First-principles data

Ge3Sn3N8 (R-3m) by PBE0@PBE => computed bandgap 2.3 eV
SnSiO4 (Pmn21), biaxially strained by +2.4% in the (001) plane by PBE+D3 => computed bandgap 1.3 eV
WSnO5 (Amm2), (010) biaxial strain, ε∥ = +2%, ε⊥ = 0 by PBE => computed bandgap 0.0 eV
MgAl (Imma) by LDA => computed bandgap 0.0 eV; vs measured: MgAl (phase not stated): band gap = 0 eV (metallic, no gap)